According to r2SCAN+rVV10, Pt(110) on top of Nb5B6(010) has a work per unit area to separate the interface into two free surfaces of 6.08 J/m², a shortest interfacial contact distance of 2.24 angstrom and a Φ(Pt) − Φ(Nb5B6) of 1.45 eV.
According to r2SCAN+rVV10, the rock salt-structured TaC(001)/CoAl(110) interface has a reversible work per unit area to separate the interface into two free surfaces of 2.85 J/m², a work of adhesion (capped at twice the metal surface energy) of 2.85 J/m², a contact angle θ of 86.2 degrees and a film–substrate separation of 2.04 angstrom.
At the r2SCAN+rVV10 level, MgO(100) on top of SrAgP(10-14), lattice match 2 shows a work per unit area to separate the interface into two free surfaces of 0.584 J/m², a shortest interfacial contact distance of 2.27 angstrom and an interface dipole Δ of -0.629 eV.
At the r2SCAN+rVV10 level, Bi(0001) on top of TlBr(110) (remark: this method failed a lab check: work of separation) shows a work per unit area to separate the interface into two free surfaces of 0.335 J/m².
At the r2SCAN+rVV10 level, Pt(111) on top of BiTaO4(010) (remark: this method failed a lab check: work of separation) shows a work per unit area to separate the interface into two free surfaces of 0.754 J/m².
At the r2SCAN+rVV10 level, La2Zr2O7(110) on top of CuGaSe2(110) shows a work per unit area to separate the interface into two free surfaces of 0.720 J/m², a shortest interfacial contact distance of 1.85 angstrom and an interface dipole Δ of -1.54 eV.
At the r2SCAN+rVV10 level, F-43m AlSb(111)B on P63/mmc MoS2(0001) shows a work per unit area to separate the interface into two free surfaces of 0.258 J/m², a shortest interfacial contact distance of 3.63 angstrom and an interface dipole Δ of 0.000315 eV.
According to r2SCAN+rVV10, Al(110) on top of AgAlS2(101) (remark: this method failed a lab check: work of separation) has a work per unit area to separate the interface into two free surfaces of 1.36 J/m².
At the r2SCAN+rVV10 level, NbO(100) on top of Ta2C(01-11) shows a work per unit area to separate the interface into two free surfaces of 4.35 J/m², a shortest interfacial contact distance of 2.20 angstrom and a Φ(NbO) − Φ(Ta2C) of -1.56 eV.
At the r2SCAN+rVV10 level, Im-3m Mo(110) on Pnma LaGaO3(001) (remark: this method failed a lab check: work of separation) shows a work per unit area to separate the interface into two free surfaces of 2.39 J/m².
At the r2SCAN+rVV10 level, Pm-3n Mo3Si(110) on F-43m AlAs(110) (remark: this method failed a lab check: work of separation) shows a work per unit area to separate the interface into two free surfaces of 3.02 J/m².
According to r2SCAN+rVV10, Cr(111) on top of Pd2Si(10-10) has a work per unit area to separate the interface into two free surfaces of 3.96 J/m², a shortest interfacial contact distance of 2.45 angstrom and a Φ(Cr) − Φ(Pd2Si) of -0.906 eV.
According to r2SCAN+rVV10, I4/mmm In(001) on Fm-3m YSb(100) has a work per unit area to separate the interface into two free surfaces of 0.715 J/m², a shortest interfacial contact distance of 3.02 angstrom and a Φ(In) − Φ(YSb) of -0.165 eV.
According to r2SCAN+rVV10, NiO(100) on top of SrSnO3(010) has a work per unit area to separate the interface into two free surfaces of 2.28 J/m², a shortest interfacial contact distance of 2.08 angstrom and an interface dipole Δ of -0.0470 eV.
At the r2SCAN+rVV10 level, P21/c Ba2Bi2O5(100) on Pmn21 Cu2CdGeS4(010) shows a work per unit area to separate the interface into two free surfaces of 0.587 J/m², a shortest interfacial contact distance of 1.94 angstrom and an interface dipole Δ of -1.15 eV.
At the r2SCAN+rVV10 level, Mg3NF3(100) on top of InSe(0001) (P63/mmc) shows a work per unit area to separate the interface into two free surfaces of 0.295 J/m², a shortest interfacial contact distance of 3.17 angstrom and an interface dipole Δ of -0.326 eV.
At the r2SCAN+rVV10 level, P63/mmc Mg(0001) on P63/mmc Ti2GaN(0001) shows a work per unit area to separate the interface into two free surfaces of 2.65 J/m², a shortest interfacial contact distance of 2.78 angstrom and a Φ(Mg) − Φ(Ti2GaN) of -1.01 eV.
At the r2SCAN+rVV10 level, tetragonal GeO2(110) on top of Ba2BiSbO6(10-14) shows a work per unit area to separate the interface into two free surfaces of 2.00 J/m², a shortest interfacial contact distance of 1.81 angstrom and an interface dipole Δ of 1.84 eV.
According to r2SCAN+rVV10, Ta5N6(0001) on top of Cu(111), lattice match 3 has a work per unit area to separate the interface into two free surfaces of 2.64 J/m², a shortest interfacial contact distance of 2.52 angstrom and a Φ(Ta5N6) − Φ(Cu) of -0.977 eV.
At the r2SCAN+rVV10 level, Pd(001) on Sr-ended SrHfO3(010) (orthorhombic perovskite structure) (remark: this method failed a lab check: a work of adhesion's change between two substrates) shows a reversible work per unit area to separate the interface into two free surfaces of 1.23 J/m², a work of adhesion (capped at twice the metal surface energy) of 1.23 J/m² and a contact angle θ of 115 degrees.
According to r2SCAN+rVV10, Fm-3m Ag(110) on P63/mmc MnTe(0001) (remark: this method failed a lab check: work of separation) has a work per unit area to separate the interface into two free surfaces of 1.00 J/m².
At the r2SCAN+rVV10 level, Pnma FeB(001) on Pm-3m Cu3Au(111) shows a work per unit area to separate the interface into two free surfaces of 2.96 J/m² and a shortest interfacial contact distance of 2.07 angstrom.
At the r2SCAN+rVV10 level, TeO2(101) on top of CaO2(001) shows a work per unit area to separate the interface into two free surfaces of 0.650 J/m², a shortest interfacial contact distance of 2.23 angstrom and an interface dipole Δ of -0.175 eV.
At the r2SCAN+rVV10 level, Se(10-10) on top of NaF(100) shows a work per unit area to separate the interface into two free surfaces of 0.225 J/m², a shortest interfacial contact distance of 2.96 angstrom and an interface dipole Δ of 0.404 eV.
According to r2SCAN+rVV10, CrSb(10-11) on top of K2PtS2(011) (remark: this method failed a lab check: work of separation) has a work per unit area to separate the interface into two free surfaces of 0.810 J/m².
At the r2SCAN+rVV10 level, I4/mcm Ta2B(101) on R-3m Bi4Se3(0001) shows a work per unit area to separate the interface into two free surfaces of 2.58 J/m², a shortest interfacial contact distance of 2.20 angstrom and a Φ(Ta2B) − Φ(Bi4Se3) of -1.33 eV.
At the r2SCAN+rVV10 level, cubic LaAlO3(100) on top of cubic ZnS(100), lattice match 2 shows a work per unit area to separate the interface into two free surfaces of 1.30 J/m², a shortest interfacial contact distance of 1.90 angstrom and an interface dipole Δ of -1.36 eV.
At the r2SCAN+rVV10 level, NaCl(100) on top of Si(110), lattice match 3 shows a work per unit area to separate the interface into two free surfaces of 0.160 J/m², a shortest interfacial contact distance of 3.29 angstrom and an interface dipole Δ of -0.353 eV.
According to r2SCAN+rVV10, Fm-3m Pd(100) on I4/mcm Fe2B(101) has a work per unit area to separate the interface into two free surfaces of 4.08 J/m², a shortest interfacial contact distance of 2.13 angstrom and a Φ(Pd) − Φ(Fe2B) of 0.965 eV.
At the r2SCAN+rVV10 level, PdCoO2(01-12) on top of Sc2O2S(0001) (remark: this method failed a lab check: work of separation) shows a work per unit area to separate the interface into two free surfaces of 1.40 J/m².
At the r2SCAN+rVV10 level, ZrPtGe(001) on top of SnSe2(0001) (remark: this method failed a lab check: work of separation) shows a work per unit area to separate the interface into two free surfaces of 1.70 J/m².
According to r2SCAN+rVV10, CuScS2(11-20) on top of LaCuOS(001) has a work per unit area to separate the interface into two free surfaces of 1.13 J/m², a shortest interfacial contact distance of 2.22 angstrom and an interface dipole Δ of 0.284 eV.